| compound | case | method | remark | result |
|---|---|---|---|---|
| amorphous mixed oxide of indium, gallium and zinc in the atomic proportions 4:1:1 | O atom (bonded to 4 In; 2.99 Å from the defect) at an O vacancy (charge 0; the missing O was bonded to 3 In and 1 Zn; nearest metals Zn at 1.9 Å, In at 2.0 Å, In at 2.1 Å, In at 2.3 Å and In at 3.7 Å) | HSE06 on r2SCAN geometries | such values missed their lab check; a learned potential made the glass; it may ionize in a larger cell | electric quadrupole coupling constant C_Q of the O-17 nucleus 1.56 MHz |
| reaction Rh(C2H4)2(Cp)* → Rh(C2H4)(Cp)* + C2H4* on Rh(111) precovered with 1.9 (Cp) per nm² | slab cell with a surface area of 1.57 nm² | harmonic transition-state theory on optB88-vdW//rev-vdW-DF2 | the same calculation in rev-vdW-DF2 missed its lab check on clean surfaces' barriers; only an estimate, as no saddle converged; may be too fast, as any rise to the separated fragments isn't counted | log10 of the forward rate constant in s⁻¹ at 200 °C 4.5; log10 of the forward rate constant in s⁻¹ at 300 °C 6.4; log10 of the forward rate constant in s⁻¹ at 400 °C 7.7 |
| bare TiN(100) | ordered monolayer of the phosphonic acid C4H11O3P (R-PO(OH)2 → RPO3H* + ½ H2, R = butyl) | rev-vdW-DF2 | this kind of calculation missed its lab check | optimal packing density among 3.2, 3.74 and 4.48 (lowest energy per molecule) 3.20 molecules/nm² |
| O interstitial in 2:1:1 (In:Ga:Zn) amorphous In-Ga-Zn oxide | at a site where it rests at charge 0 as a peroxide ion, with O bonded to In at 2.19 Å, In at 2.19 Å, and O bonded to Zn at 1.94 Å, Zn at 2.04 Å, Fermi level at the conduction band minimum, against ½O2 | hybrid DFT (HSE06) | a learned potential made the glass; not checked against measurements, and a related check on crystals missed; a single hole may be bound too weakly; one site in one model | charged-state formation energy (q = -1) 0.46 eV |
| In-Ga-O in the amorphous phase (In:Ga at. ratio 3:1) | O atom (bonded to 2 In and 1 Ga; 3.96 Å from the defect) at interstitial H (charge -1; as a hydroxyl; nearest metals Ga at 2.5 Å, Ga at 2.5 Å, In at 2.5 Å, In at 2.6 Å and In at 2.7 Å) | DFT (r2SCAN) | not checked against measurements; a learned potential made the glass; metals trap two of the electrons, and in HSE06 such forms are almost never as stable as charge +1; without the cell's charged background, about 0.2 eV higher per unit of positive charge; with the core hole its sign may differ | initial-state O 1s core-level binding energy shift relative to the O average in the defect-free film 0.33 eV; change in the atom's initial-state O 1s binding energy on introducing the defect -0.01 eV |
| gas-phase dissociative electron attachment e⁻ + NbMe2 → NbMe⁻ + CH3 | - | ωB97M-V//ωB97X-D3(BJ) | not checked against measurements; a ground state's spin is unsure | thermodynamic energy threshold E_thr at 0 K 2.14 eV |
| silver interstitial in amorphous Ru70Ta30 | initial guess: largest voids, structure relaxed, mean across sites | DFT (r2SCAN) | a learned potential made the glass | Ag Bader charge in the transition state for the lowest-barrier migration hop -0.40 e; QTAIM atomic volume of Ag at the saddle point of the hop with the smallest migration barrier 15.8 Å³; magnetic moment of Ag at the saddle point of the jump with the lowest migration barrier 0.0 μB; closest-atom distance from Ag at the transition state of the lowest-barrier diffusion hop 2.56 angstrom |
| cleavage of adsorbed C2H6 into 2 surface-bound CH3 fragments on the silicon-terminated (011) surface of IrSi (unit cell with b < a < c) | - | harmonic transition-state theory on optB88-vdW//rev-vdW-DF2 | the same calculation in rev-vdW-DF2 missed its lab check on barriers | log10 of the forward rate constant in s⁻¹ at 200 °C -9.7; log10 of the forward rate constant in s⁻¹ at 300 °C -5.8; log10 of the forward rate constant in s⁻¹ at 400 °C -3.0; log10 of the site-normalized backward rate constant in s⁻¹ at unit coverages, 300 °C -13.0; log10 of the fraction of gas-phase collisions with the surface that lead to reaction at 300 °C -17.1 |
| methylated a-SiO2 slab modeling SiOCH, bearing 2.8 Si-CH3 groups and 1.4 OH groups per nm² | reaction O-H* + SiMe2Cl2 → O-SiMe2Cl* + HCl (SiMe2Cl2 = dichlorodimethylsilane), 1.45 nm² surface unit cell, gas-phase pressure of 10 Pa | transition-state theory on HSE06-D3(BJ)//r2SCAN+rVV10 | r2SCAN+rVV10 missed its lab check on sticking probabilities; one patch of a glass that a learned potential made; the slab may have a lower form | log10 of the net turnover frequency in s⁻¹ at 150 °C, neglecting competing reactions -7.0; log10 of the net turnover frequency in s⁻¹ at 250 °C, neglecting competing reactions -5.8; log10 of the net turnover frequency in s⁻¹ at 350 °C, neglecting competing reactions -5.0; log10 of the net turnover frequency in s⁻¹ at 450 °C, neglecting competing reactions -4.3 |
| the gas-phase dissociative electron attachment e⁻ + nPrCOOH → nPr⁻ + HOCO | parent molecule: butyric acid | PBE0-D3(BJ)//ωB97X-D3(BJ) | not checked against measurements | thermodynamic energy threshold E_thr at 0 K 4.09 eV |
| restructured model of amorphous Si3N4 containing NH2 and NH | one impact of a neutral 15 eV Ar atom, incidence ⊥ surface, N 1.12 Å off the incident axis at depth 4.2 Å, Si 0.41 Å off it at depth 5.2 Å, slab T = 0 K, depth from the top host atom (+ below, − above) | r2SCAN molecular dynamics | one trajectory, not a mean; a learned potential made the glass | distance from the projectile to the nearest atom at 47.8 fs 2.01 angstrom; distance from the projectile to the nearest atom at 50.8 fs 1.99 angstrom; distance from the projectile to the nearest atom at 95.8 fs 2.32 angstrom; distance from the projectile to the nearest atom at 157.3 fs 2.11 angstrom; distance from the projectile to the nearest atom at 194.8 fs 2.33 angstrom; distance from the projectile to the nearest atom at 245.8 fs 3.03 angstrom |
| hydrolysis of the Si–C bond in Si(OH)3-CH2SiH3 (a cluster model of SiC or SiCO) by water in aqueous solution | 4 further explicit waters, in pure water, an alternative to the lowest path found, dissociative path | PBE0-D3(BJ)/SMD//B3LYP-D4 | this method missed its lab check; rough, as a constrained structure stands in for a saddle | free energy of activation ΔG_act (25 °C, max. rise from reactants or any prior minimum) 190.6 kJ/mol |